DFT results

We ran transition-state theory on rev-vdW-DF2//r2SCAN+rVV10 (no better than guessing on published processes) on the initial uptake of tricarbonyl(trimethylenemethane)ruthenium after the inhibitor aniline (100 Pa; a layer with a one-molecule gap in each cell wherever it stays) on Cu2O(100) with 5.6 bridging OH per nm² (a model of copper's native oxide) versus amorphous SiO2 with 4.1 OH per nm² (precursor at 10 Pa) (remark: this method missed its lab check on sticking probabilities; first steps on ideal surfaces, not a film's selectivity; one patch of a glass that a learned potential made; the reference surface relaxed to a lower form; the slab has a lower form; this approach missed its lab check on selectivity; uptake on oxidised Cu is rough) and found that its log10 of the uptake rate on oxidised Cu over that on SiO2 (150 °C) is -14.5.